First-principles data

1. m-ZrO$_{2}$ (100) slab in vacuum (P21/c, 6 cation layers), 1×2 in-plane supercell, unpassivated: r2SCAN+rVV10 (remark: the same calculation in HSE06 missed its lab check; the k-mesh can miss a band edge) ionisation energy (from the bulk band edge, mean of both faces) 7.78 eV
2. free-standing HfO$_{2}$ slab (parent phase: polar orthorhombic Pca21, orientation: (111), cation layers: 4), bulk P ∥ c, clean slab: r2SCAN+rVV10 (remark: not checked against measurements; the k-mesh can miss a band edge) ionisation energy (polarization's positive face) 5.49 eV, ionisation energy (polarization's negative face) 7.26 eV, electron affinity (polarization's positive face) 2.20 eV, electron affinity (polarization's negative face) 3.96 eV, theoretical band gap (counting any surface states) 3.3 eV
3. a free-standing (010) film of 6 cation layers cut from monoclinic (P21/c) Hf0.5Zr0.5O2, Hf and Zr in alternate planes, with 1 × (O replaced by 2 Cl) on each face per 27 Å² cell: one-shot HSE06 on r2SCAN+rVV10 orbitals and geometries (remark: this method missed its lab check; the k-mesh can miss a band edge) ionisation energy (from the bulk band edge, face with the higher vacuum level) 9.29 eV, ionisation energy (from the bulk band edge, face with the lower vacuum level) 8.89 eV